Simulation summary

RPBE//rev-vdW-DF2 gives adsorbed PtCl2(CO) on the Si-terminated (011) facet of PtSi (axes chosen so that b < a < c) (remark: the same calculation in rev-vdW-DF2 missed its lab check) a formation energy (against Pt(s), CH4(g), H2O(g), HCl(g) and H2(g)) of 0.52 eV. ωB97M-V//r2SCAN+rVV10 predicts that Mo(CO)6 adsorbed on a full inhibitor layer of iodoethane (bound by EtI + H* → C2H5* + HI; 4.5 per nm²) on amorphous Al2O3 with 7.2 OH/nm² (lateral cell area: 1.11 nm²) (remark: not checked against measurements; one patch of a glass that a learned potential made; the slab has a lower form) has a molecular adsorption energy (negative if bound) of -0.68 eV.